Computed values

[r²SCAN+U] NiKP3O9 (R3): rms displacement at 298 K (K, c) = 0.100 Å, rms displacement at 298 K (K, perpendicular to c) = 0.149 Å, rms displacement at 298 K (Ni, c) = 0.078 Å, rms displacement at 298 K (Ni, perpendicular to c) = 0.076 Å, rms displacement at 298 K (P, c) = 0.074 Å, rms displacement at 298 K (P, perpendicular to c) = 0.082 Å
[r²SCAN+rVV10] In2Te2Se (Cc): rms displacement at 298 K (In, a) = 0.132 Å, rms displacement at 298 K (In, b) = 0.137 Å, rms displacement at 298 K (In, c) = 0.134 Å, rms displacement at 298 K (Te, a) = 0.125 Å, rms displacement at 298 K (Te, b) = 0.129 Å, rms displacement at 298 K (Te, c) = 0.127 Å
[r²SCAN+rVV10] MnSeS (R3m): rms displacement at 298 K (Mn, c) = 0.103 Å, rms displacement at 298 K (Mn, perpendicular to c) = 0.083 Å, rms displacement at 298 K (Se, c) = 0.101 Å, rms displacement at 298 K (Se, perpendicular to c) = 0.089 Å, rms displacement at 298 K (S, c) = 0.103 Å, rms displacement at 298 K (S, perpendicular to c) = 0.089 Å
[r²SCAN+rVV10] Ag2BaSiSe2S2 (C2): rms displacement at 298 K (Ag, a) = 0.195 Å, rms displacement at 298 K (Ag, b) = 0.162 Å, rms displacement at 298 K (Ag, c) = 0.134 Å, rms displacement at 298 K (Ba, a) = 0.109 Å, rms displacement at 298 K (Ba, b) = 0.113 Å, rms displacement at 298 K (Ba, c) = 0.124 Å
[r²SCAN+rVV10] AlPSe3S (P1): rms displacement at 298 K (Al, a) = 0.104 Å, rms displacement at 298 K (Al, b) = 0.106 Å, rms displacement at 298 K (Al, c) = 0.105 Å, rms displacement at 298 K (P, a) = 0.096 Å, rms displacement at 298 K (P, b) = 0.099 Å, rms displacement at 298 K (P, c) = 0.095 Å
[r²SCAN+rVV10] GaCd2AgSe2S2 (Cm): rms displacement at 298 K (Ag, a) = 0.202 Å, rms displacement at 298 K (Ag, b) = 0.209 Å, rms displacement at 298 K (Ag, c) = 0.188 Å, rms displacement at 298 K (Cd, a) = 0.161 Å, rms displacement at 298 K (Cd, b) = 0.158 Å, rms displacement at 298 K (Cd, c) = 0.170 Å
[r²SCAN+rVV10] GaGeAsSe (P3m1): rms displacement at 298 K (Se, c) = 0.132 Å, rms displacement at 298 K (Se, perpendicular to c) = 0.098 Å
[r²SCAN+rVV10] NbO2I (Pnma): rms displacement at 298 K (Nb, a) = 0.081 Å, rms displacement at 298 K (Nb, b) = 0.063 Å, rms displacement at 298 K (Nb, c) = 0.060 Å, rms displacement at 298 K (O, a) = 0.101 Å, rms displacement at 298 K (O, b) = 0.087 Å, rms displacement at 298 K (O, c) = 0.095 Å
[r2SCAN meta-GGA] SmMoO4Cl (C2/m): rms displacement at 298 K (O, a) = 0.118 Å, rms displacement at 298 K (O, b) = 0.137 Å, rms displacement at 298 K (O, c) = 0.117 Å, rms displacement at 298 K (Cl, a) = 0.099 Å, rms displacement at 298 K (Cl, b) = 0.209 Å, rms displacement at 298 K (Cl, c) = 0.102 Å
[r2SCAN meta-GGA] ZnCu2GeSe2S2 (Fmm2): rms displacement at 298 K (S, a) = 0.090 Å, rms displacement at 298 K (S, b) = 0.096 Å, rms displacement at 298 K (S, c) = 0.092 Å
[r2SCAN meta-GGA] Ga2Cu2TeSe3 (C2): rms displacement at 298 K (Te, a) = 0.099 Å, rms displacement at 298 K (Te, b) = 0.093 Å, rms displacement at 298 K (Te, c) = 0.096 Å, rms displacement at 298 K (Se, a) = 0.095 Å, rms displacement at 298 K (Se, b) = 0.095 Å, rms displacement at 298 K (Se, c) = 0.095 Å
[r2SCAN meta-GGA] HgAg2SiSeS3 (Cm): rms displacement at 298 K (Ag, a) = 0.204 Å, rms displacement at 298 K (Ag, b) = 0.260 Å, rms displacement at 298 K (Ag, c) = 0.189 Å, rms displacement at 298 K (Hg, a) = 0.162 Å, rms displacement at 298 K (Hg, b) = 0.181 Å, rms displacement at 298 K (Hg, c) = 0.179 Å
[r²SCAN+rVV10] Ga2InSb3 (Cc): rms displacement at 298 K (Sb, a) = 0.103 Å, rms displacement at 298 K (Sb, b) = 0.103 Å, rms displacement at 298 K (Sb, c) = 0.103 Å
[r2SCAN meta-GGA] InCuAg2S4 (I-4): rms displacement at 298 K (S, c) = 0.132 Å, rms displacement at 298 K (S, perpendicular to c) = 0.126 Å
[r2SCAN meta-GGA] ZnSrB2O5 (C2): rms displacement at 298 K (B, a) = 0.082 Å, rms displacement at 298 K (B, b) = 0.084 Å, rms displacement at 298 K (B, c) = 0.107 Å, rms displacement at 298 K (O, a) = 0.095 Å, rms displacement at 298 K (O, b) = 0.096 Å, rms displacement at 298 K (O, c) = 0.128 Å
[r2SCAN meta-GGA] CuSi2P3 (Imm2): rms displacement at 298 K (Cu, a) = 0.094 Å, rms displacement at 298 K (Cu, b) = 0.087 Å, rms displacement at 298 K (Cu, c) = 0.089 Å, rms displacement at 298 K (Si, a) = 0.077 Å, rms displacement at 298 K (Si, b) = 0.074 Å, rms displacement at 298 K (Si, c) = 0.076 Å